First-principles data

oxygen-deficient Al-doped rutile TiO2 (2 Ti-site Al and 1 O vacancy in 16 f.u.), (110) layer lattice-matched by strain to RuO2, lowest in energy of the arrangements tried, Cm space group; r2SCAN+rVV10 (remark: not checked against measurements; the rutile cell can't hold a distortion that may lower it; for one orientation of the dopants); strain energy with respect to the stress-free structure: 92.1 meV per formula unit; ⟨σ∥⟩ (tension positive): 6.2 GPa; in-plane lattice-mismatch strain via basal parameter a (negative if compressive): -2.24 %; film in-plane strain set through cell parameter c (positive in tension): 5.62 %
elementary step SiH3OC(CH3)(CHC(CH3)(O))(ads) → acac(ads) + SiH3(ads) on the Ir(111) surface, acac: acetylacetonate; harmonic transition-state theory on rev-vdW-DF2 (remark: this method missed its lab check on barriers; the path may rise further; the barrier may be far too high, as the path may not begin at the reactant's lowest pose; it probably has a faster way to split; only an estimate, as no saddle converged; further bonds break past the saddle); log10 kb (s⁻¹ per site, unit coverages) at 300 °C: 2.1; log10 of the reactive sticking coefficient at 300 °C: 0.0